DFT results

compound & theory & remark & result \\
\hline
hexagonal MoN(11-20) deposited on monoclinic Ta$_2$O$_5$(100) & r2SCAN+rVV10 & this method failed a lab check: work of separation & work of interfacial separation 2.56 J/m² \\
Fm-3m CaF2(111) on C2/m In2Si2O7(110) & r2SCAN+rVV10 with HSE06 band edges & - & barrier height for holes going from CaF$_2$ to In$_2$Si$_2$O$_7$ -1.75 eV; barrier height for electrons going from In$_2$Si$_2$O$_7$ to CaF$_2$ 2.96 eV \\
a-Zr$_{0.8}$Si$_{0.2}$O$_2$/4H-SiC gate stack & r2SCAN with hybrid band edges & a learned potential made the glass & barrier height for holes going from 4H-SiC to Zr$_{0.8}$Si$_{0.2}$O$_2$ 2.142 eV \\
Nb$_3$Mo electrode on a-Al$_2$O$_3$ & r²SCAN & a learned potential made the glass & vacuum work function of the electrode cleaved from the insulator 3.835 eV; rigid work of separation 2.781 J/m² \\
tetragonal CoSn$_2$(101) deposited on cubic NbRuSb(110) & r2SCAN+rVV10 & this method failed a lab check: work of separation & work of interfacial separation 2.75 J/m² \\
TiPdGe/O-terminated diamond(111) metal-semiconductor junction & r²SCAN & - & γ$_{int}$ -5.83 J/m² \\
NiZr electrode on a-HfO$_2$ & r²SCAN & a learned potential made the glass; this method failed a lab check: effective work function on HfO₂ & effective workfunction Φ$_{eff}$ 3.647 eV \\
Fm-3m CaF2(111) on P63/mmc Ti(0001) & r2SCAN+rVV10 & this method missed its lab check & film's out-of-plane static permittivity 6.90 \\
Pt(111) deposited on fluorite-structured CaF$_2$(110) & r2SCAN+rVV10 with HSE06 band edges & - & φ$_{Bn}$ 5.73 eV \\
In(101) deposited on zircon-structured HfSiO$_4$(101) & r2SCAN+rVV10 & - & film–substrate separation 2.50 Å \\
cubic SrMg(110) deposited on cubic LuRh$_2$(110) & r2SCAN+rVV10 & - & work of interfacial separation 2.64 J/m²; minimum atom–atom distance between film and substrate 2.59 Å; CPD -1.45 eV \\
HfN on 3C-SiC(001) & r²SCAN & - & γ$_{int}$ 0.66 J/m² \\
ZrNi2Ga on diamond(110) & r²SCAN & - & γ$_{int}$ 3.60 J/m² \\
Al$_{0.75}$Ga$_{0.25}$As$_{0.875}$P$_{0.125}$/In$_{0.5}$Al$_{0.5}$P heterostructure, strained to GaAs (001) & HSE06+SOC & - & barrier height for electrons going from Al$_{0.75}$Ga$_{0.25}$As$_{0.875}$P$_{0.125}$ to In$_{0.5}$Al$_{0.5}$P -0.062 eV; barrier height for holes going from Al$_{0.75}$Ga$_{0.25}$As$_{0.875}$P$_{0.125}$ to In$_{0.5}$Al$_{0.5}$P 0.308 eV; computed energy gap of Al$_{0.75}$Ga$_{0.25}$As$_{0.875}$P$_{0.125}$ 1.954 eV; computed energy gap of In$_{0.5}$Al$_{0.5}$P 2.199 eV \\
rhombohedral Sb(0001) deposited on tetragonal Sr$_3$Ti$_2$O$_7$(001) & r2SCAN+rVV10 & this method failed a lab check: work of separation & work of interfacial separation 0.34 J/m² \\
amorphous SiO$_2$/largely crystalline HfO$_2$ with an oxide layer of 10.9×10¹⁴ cations/cm², of which 50% are Mg and 50% are Po & r2SCAN with HSE06's opening & a learned potential made the glass; this method failed its lab check & computed E$_g$(slab) 3.761 eV \\